Computed values

r2SCAN gives NiIrTi6 [Pm-3, no. 200] a density of electronic states g(E) within roughly 0.2 eV on either side of the Fermi level of 1.248 states/eV per atom. LDA predicts that Li2Pd5Sb [I4/mmm, no. 139] has a density of electronic states g(E) within roughly 0.2 eV on either side of the Fermi level of 0.414 states/eV per atom.